Calculated properties

PET-OMat-S (machine-learned potential) predicts that a neutral Ni antisite on the Pt site in Ge2 Hf2 Ni1 Pt1 (P4̄m2, no. 115) (24-atom cell, from the pure elements) has an energy of formation of 0.81 eV. r2SCAN meta-GGA predicts that a neutral H interstitial in BaMn2Sb2 (I4/mmm) (25-atom cell, from the pure elements) has an energy of formation of 0.70 eV. r2SCAN meta-GGA gives a neutral In self-interstitial in As1 In2 Sb1 (P3m1, no. 156) (36-atom cell, from the pure elements) (remark: doubtful) an energy of formation of 1.50 eV. MACE-MPA-0 (machine-learned potential) gives a neutral O monovacancy (site 2 of 6) in Hf1 O8 Zr3 (Pmm2, no. 25) (24-atom cell, from the pure elements) an energy of formation of 5.72 eV. DFT (PBEsol) gives a neutral Nb-on-La antisite in Ba2LaNbO6 (C2/m) (40-atom cell, from the pure elements) an energy of formation of 2.82 eV. MACE-MPA-0 (machine-learned potential) predicts that a neutral Ge monovacancy (site 7 of 7) in C1 Ge7 (P3m1, no. 156) (32-atom cell, Ge-rich) has an energy of formation of 1.54 eV. DFT-LDA predicts that the neutral N interstitial in Al9 Nb1 Ta2 (C2/m, no. 12) (36-atom cell, from the pure elements) has an energy of formation of 0.00 eV. MACE-MPA-0 (machine-learned potential) predicts that a neutral In vacancy (next to 1 P and 3 Sb) in In2PSb (R3m) (32-atom cell, from the pure elements) has an energy of formation of 1.25 eV. DFT (PBEsol) gives a neutral Ga monovacancy in C2 Ga1 In1 Mn6 (Fm3̄m, no. 225) (40-atom cell, from the pure elements) an energy of formation of 3.14 eV. PBE+D3(BJ) predicts that a neutral Te antisite on the Mo site in Mo1 S3 Te1 Zr1 (P3m1, no. 156) (24-atom cell, from the pure elements) has an energy of formation of 4.53 eV. optB88-vdW predicts that a neutral Sb monovacancy (next to 6 Se) in Ge1 Sb2 Se2 Te2 (R3m, no. 160) (28-atom cell, from the pure elements) (remark: doubtful: it includes the strain energy of another functional's geometry) has an energy of formation of 0.90 eV. DFT (PBEsol) gives a neutral O self-interstitial in Ni3 O6 Te1 (R3, no. 146) (40-atom cell, from the pure elements) an energy of formation of 2.38 eV. PET-OMat-S (machine-learned potential) predicts that a neutral Si monovacancy (site 3 of 5) in C1 Si7 (Amm2, no. 38) (32-atom cell, Si-rich) has an energy of formation of 2.14 eV. DFT (PBEsol) predicts that a neutral Nb monovacancy in C2 Nb1 Ta1 (P6̄m2, no. 187) (32-atom cell, from the pure elements) has an energy of formation of 4.94 eV. DFT (PBE) predicts that a neutral N monovacancy (site 3 of 3) in Hf1 N3 Ti1 Zr1 (Imm2, no. 44) (30-atom cell, from the pure elements) (remark: doubtful: it includes the strain energy of another functional's geometry) has an energy of formation of 3.47 eV. optB88-vdW gives the neutral Cu interstitial in Mo1 Se1 Te3 W1 (P3m1, no. 156) (24-atom cell, from the pure elements) an energy of formation of 1.51 eV. DFT-LDA predicts that a neutral Si vacancy (site 2 of 5) in CSi5 (P3m1) (24-atom cell, Si-rich) (remark: doubtful: it includes the strain energy of another functional's geometry) has an energy of formation of 2.13 eV. DFT (PBE) predicts that a neutral Mo monovacancy in molybdenite (MoS₂) (P6₃/mmc, no. 194) (24-atom cell, S-rich) (remark: doubtful: it includes the strain energy of another functional's geometry) has an energy of formation of 3.93 eV. PET-OMAD-S (machine-learned potential) gives a neutral C antisite on the Si site (site 1 of 2) in 4H-SiC (32-atom cell, C-rich) an energy of formation of 3.26 eV. PET-OMat-S+D3(BJ) (machine-learned potential) gives a neutral Se monovacancy (site 2 of 3) in Hf1 S1 Se3 Sn1 (P3m1, no. 156) (24-atom cell, from the pure elements) an energy of formation of 1.52 eV. optB88-vdW predicts that a neutral Ta antisite on the Nb site (site 1 of 3) in N6 Nb5 Ta1 (Pmm2, no. 25) (24-atom cell, from the pure elements) (remark: doubtful: it includes the strain energy of another functional's geometry) has an energy of formation of -0.03 eV. SCAN predicts that a neutral B monovacancy in AlB2-type VB₂ (P6/mmm, no. 191) (24-atom cell, B-rich) (remark: doubtful: it includes the strain energy of another functional's geometry) has an energy of formation of 0.96 eV. DFT (PBEsol) gives a neutral Li vacancy in Li2S (I4/mmm) (under -1% of biaxial strain in the (001) plane, 48-atom cell, S-rich) an energy of formation of 1.33 eV. DFT (PBEsol) gives a neutral P antisite on the Sb site in In4 P3 Sb1 (Amm2, no. 38) (32-atom cell, from the pure elements) an energy of formation of -0.59 eV. MACE-MPA-0 (machine-learned potential) predicts that a neutral Sn-on-Pb antisite in PbSnTe2 (P-1) (32-atom cell, from the pure elements) has an energy of formation of 0.25 eV. DFT (PBE) gives a neutral W antisite on the Te site (next to 3 W) in Mo1 Te4 W1 (P6̄m2, no. 187) (24-atom cell, from the pure elements) (remark: doubtful: it includes the strain energy of another functional's geometry) an energy of formation of 4.40 eV. DFT-LDA gives a neutral Mo monovacancy (next to 6 Se) in Mo2 S1 Se3 (P3m1, no. 156) (under -1% of biaxial strain in the (0001) plane, 24-atom cell, from the pure elements) (remark: doubtful: it includes the strain energy of another functional's geometry) an energy of formation of 5.18 eV. PET-MAD-S 1.6 (machine-learned potential) predicts that a neutral Ti monovacancy in N2 Ti1 Zr1 (P4/mmm, no. 123) (32-atom cell, from the pure elements) has an energy of formation of 2.38 eV. DFT-LDA gives a neutral Te vacancy in rock-salt SnTe (Fm-3m) (32-atom cell, Sn-rich) (remark: doubtful: it includes the strain energy of another functional's geometry) an energy of formation of 1.73 eV. DFT (PBE) predicts that a neutral As-on-In antisite (site 6 of 6) in In2PAs (Pm) (24-atom cell, from the pure elements) (remark: doubtful: it includes the strain energy of another functional's geometry) has an energy of formation of 1.57 eV. PET-OMat-S (machine-learned potential) gives a neutral As monovacancy in Al4 As1 P3 (P4̄m2, no. 115) (under +1.5% of biaxial strain in the (001) plane, 32-atom cell, from the pure elements) an energy of formation of 3.67 eV. DFT (PBEsol) gives a neutral Ni monovacancy in Ge2 La1 Ni2 (I4/mmm, no. 139) (25-atom cell, from the pure elements) an energy of formation of 1.08 eV.